TASK gives a near-interface Ge dangling bond backed by three Ge, GeO₂ on Ge(001) (in the germanium, 1.4 Å away from interface 2) (remark: one site in one model; shallow levels aren't counted) a most stable defect charge state with the Fermi energy at the top of the germanium valence band of 0.00 e and a stable charge state with the Fermi level at the conduction band minimum of Ge of -1 e. r2SCAN predicts that a Ge dangling bond (backed by two Ge and one O) with B in place of the Ge near the interface of Al2O3 on Ge(001) (0.8 Å below the upper Al₂O₃/Ge(001) interface (interface 1), in the Ge) (remark: one site in one model; shallow levels aren't counted; the defect moves or rebonds away from this site) has a most stable defect charge state with the Fermi energy at the top of the germanium valence band of 0.00 e and a stable charge state with the Fermi level at the conduction band minimum of Ge of -1 e.